Simulation summary

## B33 TiNi (space group No. 63)
DFT-r2SCAN results
ρ: 6.55 g cm⁻³
D(E<sub>F</sub>): 0.382 per eV per atom
experiment: TiNi (high-temperature phase, Pm-3m): density = 6.45 g/cm³ (Nitinol, near-equiatomic)

## Fe11O16 (space group Pm)
r2SCAN+U results
bulk modulus K: 154 GPa